Au2HgSiTe4 (I-42m) by LDA -> heat of formation -0.04 eV/atom
cubic Laves phase CaPd2, Ni atom occupying a Pd lattice site, substituted fraction x = 1/16 by GGA-PBEsol -> density of states N(E) averaged over approximately EF ± 0.4 eV 0.541 states/eV per atom
CuPt-ordered In0.5Ga0.5P (R3m, #160) by GGA-PBEsol -> computed band gap 0.66 eV; vs observed: band gap = 1.85 eV (CuPt-ordered, 298 K, ordered alloy, smallest gap observed)
ordered MoSe1.5Te0.5 (Cm, #8), two-dimensional structure, layer number N = 1 by LDA (remark: doubtful) -> VBM depth below vacuum 5.10 eV
Li2AgP(0001) (P6_3/mmc, #194), 15.3 Å thick film by GGA-PBE -> surface energy σ 0.45 J m⁻²
hcp Au (P6_3/mmc, #194), substitutional Pt, substituted fraction x = 1/36 by PET-MAD-S 1.6 (machine-learned potential) -> substitution energy 0.10 eV
C40 NbGe2(0001), 9.1 Å thick film by GGA-PBE -> surface energy σ 1.75 J m⁻²
ordered Zr0.2Ti0.8N (C2/m, #12), neutral Zr antisite on the Ti site (site 1 of 2), periodic cell with 30 atoms by GGA-PBE -> density of states N(E) averaged over approximately EF ± 0.4 eV 0.407 states/eV per atom
HfPbSi4N8 (R3m) by LDA (remark: doubtful: it includes the strain energy of another functional's geometry) -> enthalpy of mixing ΔH_mix from the R3m end members HfSi2N4 and PbSi2N4 51.49 meV atom⁻¹
Fe2O3(0001) (R-3c, #167), 8.8 Å thick film by CHGNet 0.3.0 (machine-learned potential) -> surface energy σ 0.76 J m⁻²; vs observed: Fe2O3 (haematite, R-3c): mean surface energy = 1.357 J/m² (surface free energy in vacuo)
rock-salt TlBr(110) (Fm-3m, #225), 13.9 Å thick film by HSE06@PBE -> computed smallest direct gap 3.077 eV; vs observed: bulk TlBr (Pm-3m): smallest direct gap = 3.02 eV
HfSiO4 (Cmmm) by r²SCAN -> lattice parameter a 6.309 Å, unit-cell edge length b 6.500 Å, c lattice constant 2.949 Å
2H-WTe2, two-dimensional structure, thickness of 4 layers by PBE+rVV10L -> computed band gap 0.89 eV; vs observed: WTe2 (1T', 6-layer polytype): band gap = 0.06 eV (quantum spin Hall monolayer on bilayer graphene/6H-SiC, scanning tunneling spectroscopy)
Rh2Bi (Fm-3m), Pb substituting for Bi, 1 in 8 by rSCAN (remark: doubtful: it includes the strain energy of another functional's geometry) -> substitution energy 0.47 eV
CdPtF6 (R-3), neutral F interstitial, 32-atom cell, from the pure elements by r²SCAN (remark: doubtful: it includes the strain energy of another functional's geometry) -> ΔEf 0.50 eV
Mg2Cd2Zn2S5O (Cm) by SevenNet-l3i5 (machine-learned potential) -> isotropic shear modulus μ (Hill approximation) 20.15 GPa, modulus of elasticity (Hill average) 54.46 GPa, highest Γ-point phonon frequency of the simulation cell 401.9 1/cm, enthalpy of mixing ΔH_mix from the Cmc21 end members MgCdZnO3 and MgCdZnS3 40.16 meV atom⁻¹
PbSnSSe (R3m, #160) by HSE06@PBE -> computed smallest direct gap 0.184 eV
W3Te5S (Cm, #8) by LDA -> harmonic mean of the directional hole effective masses 1.077 m_e
ordered Sn0.3Si0.7 (I-4m2, #119), Al atom occupying a Sn lattice site (next to 4 Sn), doped with 6.67% aluminum by r²SCAN -> lattice parameter a 4.028 Å, c lattice constant 29.34 Å, mean dopant–neighbour distance over the 4 closest atoms 2.611 Å, ΔV/V (per-atom volumes) -0.781 %
NiSi2 (I4/mcm), neutral C interstitial, under +0.8% of biaxial strain in the (001) plane, 24-atom cell, Si-rich by r²SCAN -> ΔEf 1.68 eV
Al6SbP2As3(10-10) (P31m, #157), 12.0 Å thick film by HSE06@PBE -> computed band gap 2.20 eV
TiWTe8 (P422, #89) by GGA-PBEsol -> bulk modulus 41 GPa
MgZn5S4Te2 (P3m1, #156), neutral Zn monovacancy (site 5 of 5), periodic cell with 36 atoms by GGA-PBEsol -> mean outward relaxation of the nearest neighbours around the defect 0.021 Å, largest host-atom relaxation distance 0.321 Å
TaNbC2 (P-6m2), (11-20) surface, 5.6 Å film by GGA-PBEsol -> work function Φ 4.14 eV
MnP-type PdSi by PET-OMat-S (machine-learned potential) -> heat of formation -0.53 eV/atom; vs observed: formation enthalpy = -57.7 kJ/mol (298 K)
Sr2AsF (P4/mmm, #123), Te atom occupying an As lattice site, biaxially strained by -3% in the ordered crystal's own (001) plane, 1 out of 8 by GGA-PBEsol -> lattice parameter a 4.848 Å, c lattice constant 4.146 Å, mean dopant–neighbour distance over the 8 closest atoms 3.317 Å, ΔV/V (per-atom volumes) 1.015 %
C54 TiGe2(100) (Fddd, #70), 6.3 Å thick film by GGA-PBE -> density of states N(E) averaged over approximately EF ± 0.2 eV 0.912 states/eV per atom
LuNbO4 (P2/c), (001) surface, 7.8 Å film by HSE06@PBE -> computed smallest direct gap 5.577 eV
CaMnFeAs2(100) (I-4m2, #119), 5.7 Å thick film by LDA (remark: doubtful: it includes the strain energy of another functional's geometry) -> surface energy σ 1.64 J m⁻²
Lu2CdS4 (I41/amd) by GGA-PBEsol -> lattice parameter a 7.747 Å, c lattice constant 10.95 Å
CoRuGeSi (P4mm), (110) surface, 8.8 Å film by GGA-PBEsol -> surface energy σ 1.45 J m⁻²
ordered Cd0.2Hg0.8S(100) (Imm2, #44), 6.2 Å thick film by GGA-PBEsol -> VBM depth below vacuum 5.58 eV